weberite-type Na2Te2O7, Cl substitutional on O (ClO) (3-fold site), 1 in 28 by HSE -> calculated widest gap near the Fermi level 1.828 eV, calculated gap between filled and empty levels 0.000 eV
Nb5Si3 (P63/mcm), Pb substituting for Si, 1 in 12 by HSE (remark: doubtful: the average over energy may be far from the value at the Fermi level itself, and can even change the other way) -> density of states within about 0.4 eV of the Fermi level 0.419 states/eV per atom
La2Fe3 (P-3m1), (10-10) surface, 7.0 Å film by GGA-PBEsol -> surface energy 1.5 J/m2
wolframite InNbO4, Ge substitutional on Nb (GeNb), 1 in 4 by GGA-PBEsol -> net spin moment of the cell 1 μB, largest spin moment on one atom 0.248 μB
Mn3Fe9Co2Ni (Cm) by GGA-PBEsol (remark: doubtful) -> volume 10 Å³/atom
Pd7Cu2 (P-31m) by GGA-PBEsol -> density of states within about 0.4 eV of the Fermi level 1.339 states/eV per atom, shear modulus (Hill average) 59.88 GPa, Young's modulus (Hill average) 163.1 GPa, elastic constant C11 300.6 GPa, elastic constant C12 154.4 GPa, elastic constant C13 136.3 GPa
Cu3AsSe4 (Pmn21) by GAM -> density of states within about 0.4 eV of the Fermi level 0.313 states/eV per atom
TiSnS3Se, neutral Sn-on-Ti antisite (next to 4 S and 2 Se) in a sheet, 36-atom cell, from the pure elements by r²SCAN -> formation energy 3.1 eV
TaNb2W3 (P4/mmm), (110) face, 4.5 Å film by r2SCAN+SOC -> density of states within about 0.2 eV of the Fermi level 1.182 states/eV per atom
D019 MoCo3 (P63/mmc), Rh substituting for Mo, 1 in 6 by PET-OMat-S (machine-learned potential) -> substitution energy 0.9 eV
ordered Ga0.25Al0.75As (I-42m), neutral As vacancy (VAs), 32-atom cell, from the pure elements by r²SCAN -> formation energy 4.3 eV
YPt2Sn (P63/mmc) by HSE -> density of states within about 0.2 eV of the Fermi level 0.360 states/eV per atom
ordered Hf0.5Ti0.5Se2 (Imma), (110) face, 10.3 Å film by r²SCAN -> calculated band gap 0.5 eV
MgCdZn4S2Se4 (P1) by HSE -> formation energy -1.0 eV/atom
CrPtNi3 (C2/m), (100) surface, 12.7 Å film by MACE-MPA-0 (machine-learned potential) -> surface energy 2.3 J/m2
monoclinic ZnWO4, Au substitutional on Zn (AuZn), 1 in 4 by r2SCAN+D3(BJ)-ATM -> net spin moment of the cell 1 μB, largest spin moment on one atom 0.502 μB
K4BeP2 (R-3m), As substitutional on P (AsP), 1 in 14 by r²SCAN -> lattice constant a 5.577 Å, lattice constant c 25.21 Å, mean distance from the doped site to its nearest neighbour 2.074 Å, change in volume per atom 0.487 %
La2Ag3InAl4 (P-4m2), Au substitutional on Ag (AuAg) (5-fold site), 1 in 12 by PET-OMAD-S (machine-learned potential) -> substitution energy -1.2 eV
BeZn2Te3 (Imm2), (100) face, 10.4 Å film by MS0 -> ionization potential 5.4 eV
CsC2O2 (C2/m), B substituting for C, 1 in 16 by r²SCAN -> lattice constant a 11.12 Å, lattice constant b 7.014 Å, lattice constant c 4.865 Å, mean distance from the doped site to its nearest neighbour 1.282 Å, change in volume per atom 0.543 %
Na2ScSbS4 (P2/m) by GGA-PBEsol -> lattice constant a 6.714 Å, lattice constant b 3.823 Å, lattice constant c 6.921 Å, density 3.359 g/cm³, mean distance to the nearest neighbour 2.682 Å, β of the conventional cell 108.4 °
KCuH2 (I-42d), Mg substitutional on Cu (MgCu), 1 in 8 by r²SCAN -> lattice constant a 5.331 Å, lattice constant c 7.823 Å, mean distance from the doped site to its 4 nearest neighbours 1.893 Å, change in volume per atom 4.241 %
Cs2NbBr2I4 (C2/m), (110) face, 13.6 Å film by PET-MAD-S 1.6 (machine-learned potential) -> surface energy 0.1 J/m2
AgZn2Ga (R3m) by r2SCAN+D4 -> density of states within about 0.4 eV of the Fermi level 0.265 states/eV per atom
MgHfPd2 (Cmmm) by HSE -> calculated band gap 0.0 eV
V3Al (Fm-3m), neutral Al vacancy (Vac(Al)), 32-atom cell, V-rich by DFT-LDA (remark: doubtful: it includes the strain energy of another functional's geometry) -> formation energy 2.6 eV
Ti3WGe4Si4 (P2), Hf substitutional on Ti (HfTi) (next to 6 Ge, 4 Si, 2 Ti and 2 W), 1 in 6 by r2SCAN+SOC (remark: doubtful: it includes the strain energy of another functional's geometry) -> substitution energy 0.2 eV
TiRuCoGe (F-43m), (110) surface, 8.4 Å film by r²SCAN (remark: doubtful) -> calculated band gap 0.0 eV
zinc-blende BePo, (110) face, 10.3 Å film by HSE -> mean distance to the nearest neighbour 2.489 Å, distance between the film's outermost nuclei 8.597 Å, shortest distance between two atoms 2.453 Å
AlB7P6As2 (P3m1), neutral antisite B on the P sublattice (BP) (site 1 of 6), 48-atom cell by HSE -> density of states within about 0.4 eV of the Fermi level 0.046 states/eV per atom
Pb4CdS5 (Immm), neutral Pb vacancy (VPb) (site 2 of 2), 30-atom cell by r²SCAN -> mean outward shift of the defect site's first shell of neighbours 0.091 Å, largest shift of a host atom 0.148 Å
Ag5In2Sn2 (P-1), (010) face, 10.1 Å film by HISS (remark: doubtful: it includes the strain energy of another functional's geometry) -> surface energy 0.5 J/m2